First-principles data

We ran r²SCAN on r²SCAN+rVV10 geometries on a surface Ga atom (bonded to 3 O, and to O of the adsorbate; 1.1 Å below the adsorbate-free surface's top heavy atom) beside the adsorbed product of the step O-GaEt2* + H2O → O-GaEt(OH)* + C2H6 (earlier: GaEt3 binds at O-H and loses Et as C2H6) on a-InGaZnO₄ with OH coverage of 6.9 nm⁻² (surface coverage 0.86 nm⁻²) (remark: one small patch, and a learned potential made the glass; the surface is metastable, as it has a lower form; the product may have lower forms) and found that its ground-state QTAIM charge of Ga is 1.91 e and its Bader atomic charge q(Ga) in the core-hole final state, hole charge counted is 2.31 e. We ran r²SCAN on C on O's site next to a vacancy of O in β-Ga2O3 (space group C2/m) (charge -2, on the O site with 3 Ga at 1.84 to 1.94 Å and the O site with 4 Ga at 1.87 to 2.07 Å, atom: Ga with 4 O at 1.92 to 2.28 Å and 1 C at 1.93 Å, 1.9 Å from the defect) and found that its Ga Bader charge q (ground state) is 1.65 e and its Ga Bader charge variation ΔQ with respect to the perfect lattice is -0.35 e. We ran r²SCAN on a Ga-on-N antisite defect (Ga_N) in GaN (charge +4, atom: Ga with 4 N at 2.12 to 2.70 Å and 3 Ga at 2.43 to 2.52 Å, part of the defect) and found that its Ga Bader charge q (ground state) is 0.61 e and its Ga Bader charge variation ΔQ with respect to the perfect lattice is -1.00 e.